DFT results

Calculations on one Ag atom filling a single Si vacancy 0.3 Å beneath the Ni/Si-terminated (111) facet of NiSi (lattice constants ordered b < a < c) with r2SCAN+rVV10 on rescaled rev-vdW-DF2 geometries (remark: the same calculation in rev-vdW-DF2 missed its lab check on pure metals) yield an Ag_Si defect formation energy with chemical potentials from solid Ag and solid Si of 1.09 eV and an impurity segregation energy, E(this site) − E(same site type 4.9 Å deep) of -0.93 eV. With r2SCAN with HSE06 band edges, we obtain for the P interstitial (P_i) in zincblende cadmium(II) sulfide (remark: a lower state may be missing; a charge may not be stable) a ZPL of the conduction-band-to-defect transition (initial charge state +2) of 1.24 eV, a Franck–Condon shift for electron capture at charge +2 of 0.75 eV and a photoluminescence linewidth at 300 K for recombination of a conduction-band electron with the defect in charge state +2 of 0.48 eV. Calculations on the bcc Mo(110) / 7.1 F atoms per nm² / bcc W(110) junction (bottom → top, ε_max = 0.3%, close-packed rows ∥) with DFT-PBEsol (remark: the same calculation in r2SCAN missed its lab check; an idealized interface) yield a work of separation W_sep at the weakest plane of 2.48 J/m^2. Calculations on interstitially incorporated Ru in amorphous MoN (starting positions at the largest voids, after relaxation, mean over sites) with RPBE on r2SCAN geometries (remark: the same calculation in r2SCAN missed its lab check; a learned potential made the glass; a lower path may be missing; single hops understate the barrier to diffusion) yield an Em of the easiest single hop of 1.41 eV and a solution energy at the transition state of the lowest-barrier hop (bulk Ru reference) of 2.44 eV. With B2GP-PLYP-D3(BJ)//ωB97X-D3(BJ), we obtain for the gas-phase dissociative ionization e⁻ + InBr3(thf) → InBr2(thf) + Br⁺ + 2 e⁻ (thf: tetrahydrofuran) (remark: not checked against measurements) a thermochemical threshold Eth(0 K) of 15.12 eV. With rev-vdW-DF2, we obtain for CF3C(O)O(a) → CF2C(O)O(a) + F(a) on the Ir(111) facet (remark: the barrier may be too low, as DFT didn't follow the whole path) a length of the breaking C-F bond in the transition state of 2.08 Å, a magnitude of the TS imaginary frequency with the slab atoms held fixed of 187 cm-1, a total net Bader charge of the adsorbed species in the TS geometry of -0.85 e and a ZPE difference between transition state and initial state of -0.08 eV. With optB88-vdW//rev-vdW-DF2, we obtain for NH2 adsorbed on N-precovered Ru(0001) with 5.9 N atoms per nm² (1.02 nm² surface supercell) (remark: the same calculation in rev-vdW-DF2 missed its lab check on clean surfaces) a formation energy (reference species: NH3(g), H2(g)) of -0.55 eV and a ΔE_ads relative to the clean surface (positive = weaker adsorption) of 0.18 eV. With PBEsol + non-self-consistent spin-orbit coupling, we obtain for a freestanding nanowire (growth direction [100], diameter 0.63 nm) of platinum (Fm-3m) (8 atoms per unit cell, T = 300 K, transport along the wire axis) (remark: not checked against measurements) a ballistic-limit conductance (chemical potential shift Δμ = -0.2 eV) of 2.36 G₀, a ballistic-limit conductance (chemical potential shift Δμ = -0.1 eV) of 3.54 G₀, a ballistic-limit conductance (chemical potential shift Δμ = +0.1 eV) of 3.12 G₀ and a ballistic-limit conductance (chemical potential shift Δμ = +0.2 eV) of 2.89 G₀. With transition-state theory on rev-vdW-DF2 with r2SCAN+rVV10's prefactor, we obtain for a single Cu adatom on clean TiC(100) (remark: the same calculation in r2SCAN+rVV10 missed its lab check on barriers) an adatom hop rate per path along the easy diffusion direction at 25 °C of 1e+08 s⁻¹, an adatom hop rate per path along the easy diffusion direction at 100 °C of 5.8e+08 s⁻¹, an adatom hop rate per path along the easy diffusion direction at 250 °C of 4.3e+09 s⁻¹ and an adatom hop rate per path along the easy diffusion direction at 400 °C of 1.3e+10 s⁻¹. Calculations on wurtzite-structure AlN containing 4.17 at.% calcium and 4.17 at.% tin relative to total cations (zero external stress, random alloy modelled by one Al44Ca2Sn2N48 SQS) with DFT-HSE06 yield a piezoelectrically stiffened longitudinal sound velocity along the c axis of 10.34 km/s. With rev-vdW-DF2, we obtain for CH3NHCCH2(a) → CH2CNHCH2(a) + H(a) on the Co(0001) facet (remark: not checked against measurements) a ΔE_rxn (species adsorbed separately) of 0.01 eV. With DFT-HSE06, we obtain for Sc-doped polar orthorhombic (Pca2_1) Hf0.5Zr0.5O2 with Sc on 6.25% of cation sites, compensating vacancies on 1.56% and uncompensated vacancies on 1.56% of the O sites (fully relaxed, one Hf15Zr15Sc2O62 special quasirandom structure (SQS), single-domain, x_1 along the long axis and x_3 along P, with P referenced to fluorite) (remark: not checked against measurements) a stress-form piezoelectric constant (e33) of -1.30 C/m2, a stress-form piezoelectric constant (e31) of -1.67 C/m2, a stress-form piezoelectric constant (e32) of -1.43 C/m2, a stress-form piezoelectric constant (e15) of -0.28 C/m2 and a stress-form piezoelectric constant (e24) of 0.52 C/m2. Calculations on gaseous AlH3(PMe3)⁻ (doublet, in loosely held pieces, anion of: trihydrido(trimethylphosphine)aluminium) with ωB97X-D3(BJ) (remark: the ion is at best metastable) yield a ZPE correction of 3.575 eV. Calculations on Si(NCO)(g) dissociating to Si(g) and NCO(g) with PBE0-D3(BJ)//ωB97X-D3(BJ) (remark: not checked against measurements) yield a bond dissociation energy (BDE) at 0 K of 4.70 eV. With scalar-relativistic r2SCAN, we obtain for a neutral Mg atom interacting with a neutral Kr atom in vacuum (interaction energy as a fraction of the bare internuclear repulsion, lowest state identified) (remark: not checked against measurements) an interatomic screening function at 1.1 Å separation of 0.0111, an interatomic screening function at 1.2 Å separation of 0.00862, an interatomic screening function at 1.3 Å separation of 0.00665, an interatomic screening function at 1.4 Å separation of 0.00507, an interatomic screening function at 1.5 Å separation of 0.00384 and an interatomic screening function at 1.6 Å separation of 0.00290. Calculations on the (111) surface of dinickel silicide (Pnma) (outer planes as cut: Ni/Ni/Ni/Ni at depths of 0.0/0.2/0.3/0.4 Å, axes: 5.0 × 3.7 × 7.0 Å) with optB88-vdW//rev-vdW-DF2 (remark: not checked against measurements) yield an E_vac − EF of 4.99 eV. Experiment gives Ni2Si (Pnma) a work function of 4.94 eV. With r2SCAN+rVV10, we obtain for a short-circuited Pt(001)/PbTiO3(001)/Pt(001) capacitor with a tetragonal P4mm film (17 cation planes thick, ending in PbO, fcc Pt strained to fit the film, abrupt single-domain model, with La in place of all the outermost cations at its top interface, polarized away from the top interface) (remark: not checked against measurements; a band edge is near the Fermi level in r2SCAN+rVV10, so carriers may spill into the film) a normal component of the zero-field polarisation for the structure at the film's mid-thickness of 83.0 μC cm⁻² and an electric displacement at the centre of the film of 81.4 μC cm⁻². With r2SCAN+rVV10//rev-vdW-DF2, we obtain for CO adsorbed on Mo(111) (1.2 nm² surface supercell) an E_ads per adsorbate at 0.8 nm⁻² (average, negative = bound) of -2.19 eV, an E_ads per adsorbate at 3.3 nm⁻² (average, negative = bound) of -2.35 eV, an E_ads per adsorbate at 5.8 nm⁻² (average, negative = bound) of -2.37 eV, an E_ads per adsorbate at 7.5 nm⁻² (average, negative = bound) of -2.26 eV, an E_ads per adsorbate at 9.2 nm⁻² (average, negative = bound) of -2.13 eV and an E_ads per adsorbate at 11.6 nm⁻² (average, negative = bound) of -1.91 eV. With DFT (LDA), we obtain for rutile TiO2 ((001) film strained 25% of the way to the lattice of MoO2, space group I212121, the ideal rutile cell's axes a ≤ b) (remark: the same calculation in PBEsol on the r2SCAN+rVV10 structure missed its lab check; its symmetry isn't settled) a high-frequency dielectric constant along a of 7.22, a bb component of the electronic dielectric tensor of 7.22 and an ε^∞_cc of 8.92. With DFT-r2SCAN, we obtain for an O atom (bonded to 2 In and 1 Ga; 1.91 Å from the defect) at interstitial H (charge +1; as a hydroxyl; nearest metals In at 2.6 Å, Ga at 2.6 Å, In at 2.7 Å, Ga at 2.7 Å and Ga at 3.0 Å) in amorphous In-Ga-Zn oxide (In:Ga:Zn = 2:2:1) (remark: such values missed their lab check; a learned potential made the glass) an electric quadrupole coupling constant C_Q of the O-17 nucleus of 3.33 MHz and a quadrupolar asymmetry parameter ηQ of 0.81. With ωB97M-V//ωB97X-D3(BJ), we obtain for gaseous W(NtBu)(NMe2)⁺ (cation of: (tert-butylimido)(dimethylamido)tungsten) (remark: a ground state's spin is unsure; spin-contaminated) a ground-state spin multiplicity (2S + 1) of 1. Calculations on Ru diffusion by exchange with a vacancy in titanium mononitride (Fm-3m) (N-site substitutional–vacancy pair, vacancy also on the N site) with RPBE on r2SCAN geometries (remark: the same calculation in r2SCAN missed its lab check) yield a Q at fixed vacancy concentration of 2.32 eV. Calculations on an In atom (neighbours O at 2.02, 2.07, 2.10 and 2.56 Å; nearest metal Zn at 2.97 Å; 1.99 Å from the defect) with the most spin in its sphere at an O vacancy (charge +1; the missing O was bonded to 3 In and 1 Zn; nearest metals Zn at 1.9 Å, In at 2.0 Å, In at 2.4 Å, In at 2.7 Å and Zn at 3.5 Å) in amorphous In-Ga-Zn oxide (In:Ga:Zn = 2:1:1) with HSE06 on r2SCAN geometries (remark: a learned potential made the glass; this form is never the stable one in HSE06) yield a l = 0 component of the spin population in the atom's PAW augmentation sphere of 0.083 electrons, a p component of the local spin magnetization in the PAW sphere of 0.079 electrons and an on-site d spin population (PAW sphere) of 0.008 electrons. Calculations on the reaction O-H* + Ru(tmm)(CO)3 → O-Ru(CO)3(tmm·H)* (Ru(tmm)(CO)3 = tricarbonyl(trimethylenemethane)ruthenium) at a full inhibitor layer of butanethiol (bound by BuSH + OH* → C4H9S* + H2O; 3.0 per nm²), less one molecule per cell, on hydroxylated m-ZrO2(-111) with 4.5 bridging OH/nm² (1.33 nm² supercell, gas pressure 10 Pa) with transition-state theory on HSE06-D3(BJ)//r2SCAN+rVV10 (remark: not checked against measurements; an unconfirmed saddle; with estimated vibrations) yield a base-10 logarithm of the unimolecular rate constant from the adsorbed state in s⁻¹ at 250 °C of -2.4.